Simulation summary

Compound, Symmetry, System, Theory, Remark, Result
GeSe, -, "sheet, +1.5% uniaxial strain along a shortest lattice vector", PBE, -, theoretical lowest direct bandgap 1.115 eV
hafnium vanadium selenide Hf₂VSe₆, -, "freestanding sheet, biaxially strained in plane by +1%", PW91, -, electronic density of states near the Fermi level (within about 0.2 eV) 0.547 states/eV per atom; spin polarization near E_F 84.41 %; maximum spin magnetic moment on a single atom 1.224 Bohr magnetons
MoPtNi, Imm2, -, PET-OMat-S (machine-learned potential), -, formation enthalpy -0.26 eV atom⁻¹
intermetallic MnFe₂Co₄Ni₅, Pmmm, "ε_[001] = +3.6%, uniaxial", MACE-MPA-0 (machine-learned potential), -, E_strain 6.716 meV atom⁻¹; uniaxial stress σ (positive in tension) 5.632 GPa
intermetallic CoCu, Pm3̄m, -, r2SCAN, doubtful: it includes the strain energy of another functional's geometry, total energy with respect to the P6̄m2 structure 198.6 meV atom⁻¹
SiSn, Cm, under biaxial strain of -2% in the (010) plane, PBEsol, -, lattice parameter a 13.83 Å; lattice parameter b 4.270 Å; length of lattice vector c 7.173 Å; calculated density 4.673 g/cm3; nearest-neighbor distance averaged over all atoms 2.488 Å; minimum distance from Si to its nearest neighbors 2.376 Å
cadmium zinc oxide CdZnO₂, R3m, under biaxial strain of -1% in the (0001) plane, PBE+D3(BJ), -, average volume per atom 13.9 Å³ per atom
Ga₂PSb, P4̄m2, -, r2SCAN, -, relative energy vs. R3m ordering -12.64 meV atom⁻¹
LiHV₂O₆, R3, -, PBEsol, doubtful, CBM effective mass 2.24 m_e
SiGe, P6̄m2, "ε = +1.6% along [112̄0], all other strain components zero", GFN1-xTB (tight binding), -, E_strain 2.455 meV atom⁻¹; uniaxial stress σ (positive in tension) 2.089 GPa
intermetallic TiNbCo₄, F4̄3m, -, PBEsol, -, calculated density 8.738 g/cm3; nearest-neighbor distance averaged over all atoms 2.456 Å; lattice parameter a 6.590 Å; mean distance d_avg of the 16 nearest atoms from the Nb site 2.763 Å
cobalt nickel silicide CoNiSi₄, R3̄m, "(101̄0) biaxial strain, ε_∥ = +1%, ε_⊥ = 0", SevenNet-l3i5 (machine-learned potential), -, E_strain 2.975 meV atom⁻¹; half-trace of the in-plane stress tensor (compression negative) 3.572 GPa
intermetallic AuCuSn₂, R3̄, "(0001) biaxial strain, ε_∥ = +2%, ε_⊥ = 0", PBE+D3(BJ), -, electronic density of states near the Fermi level (within about 0.4 eV) 0.336 states/eV per atom
InGaP2, P3m1, P3m1 order with 12% unlike pairs, PET-MAD-S 1.6 (machine-learned potential), -, formation enthalpy -0.40 eV atom⁻¹
TaSiC₂, P6₃mc, -, LDA, without LO-TO splitting, highest phonon wavenumber at q = 0 (without LO–TO splitting) 725 1/cm
tungsten niobium rhenium sulfide WNb₂ReS₈, Pmm2, "(001) biaxial strain, ε_∥ = -3%, ε_⊥ = 0", rev-vdW-DF2, -, theoretical E_gap 0.00 eV